Computed values

With r2SCAN, we obtain for an iron dopant on a nickel site in cubic intermetallic ScNi4Cd [F-43m, cubic] (1/16 substitution) a density of states within about 0.4 eV of the Fermi level of 0.680 states/eV per atom, a spin polarisation near the Fermi level of -20.59 %, a net spin moment of the cell of 4.946 μB and a largest spin moment on one atom of 2.912 μB.